Computed values

Within r2SCAN+rVV10, an NbOI2-type monolayer of NbOCl2 (at +1% biaxial strain, uniform polarization reversal at fixed lattice, s is the path length over all atoms) (remark: not checked against measurements) is found to have an energy relative to the start at s = 0.04 Å of 4.7 meV per 8-atom cell, an energy relative to the start at s = 0.11 Å of 29.0 meV per 8-atom cell, an energy relative to the start at s = 0.17 Å of 45.3 meV per 8-atom cell, an energy relative to the start at s = 0.25 Å of 21.0 meV per 8-atom cell and an energy relative to the start at s = 0.33 Å of 11.8 meV per 8-atom cell.